r2SCAN+D4 run on hexagonal diamond (carbon), (10-10) face, d_slab = 8.7 Å, hydrogen termination finished: computed bandgap = 2.59 eV; vs experimental value: bulk C (phase not stated): band gap = 5.5 eV (293 K, insulating carbon)
PW91 run on Pb-Bi compound PbBi (P4/mmm), (110) face, 7.5-Å-thick slab finished: computed bandgap = 0.00 eV
HSE06@PBE run on ordered Sn0.25Si0.75O2 (Immm) finished: computed bandgap = 5.70 eV
HSE06@PBE run on NaNO2 (sodium nitrite) (Imm2), (010) face, 13.7-Å-thick slab finished: computed bandgap = 3.87 eV; vs experimental value: bulk NaNO2 (Imm2): optical gap = 3.14 eV (293 K)
r2SCAN+D3(BJ) run on fluorite cadmium difluoride (Fm-3m), (110) face, 21.0-Å-thick slab finished: computed bandgap = 3.59 eV; vs experimental value: bulk CdF2 (Fm-3m): band gap = 8.0 eV (approximate value)
PBEsol run on collapsed tetragonal calcium iron arsenide, (100) face, 7.9-Å-thick slab (remark: doubtful) finished: computed bandgap = 0.00 eV
HSE06@PBE run on rhombohedral germanium(II) telluride, (11-20) face, 10.4-Å-thick slab finished: computed bandgap = 0.80 eV; vs experimental value: bulk GeTe (R3m): optical gap = 0.8 eV (crystalline, approximate absorption edge, probably Burstein-shifted above the true gap)
PBE+D3(BJ) run on BiSbSe3 (R3m), sheet, 3 layers finished: computed bandgap = 0.26 eV